DFT results

Pca2_1 Hf₀.₅Zr₀.₅O₂ (011) slab in vacuum (6 cation layers), polar axis: c, ordering: alternate Hf/Zr planes, positive face: F⁻ added, negative face: O → F, count on each face: 1 per 37 Å² cell
functional: one-shot HSE06 on r²SCAN+rVV10 orbitals and geometries
remark: not checked against measurements; the bare film is only metastable
total-energy change from the pristine slab per charge pair introduced at the surfaces, with HF as reactant and H₂O as product (negative = exothermic): -4.011 eV
ΔIP vs. bare film (bulk VBM reference, mean of both surfaces): 0.70 eV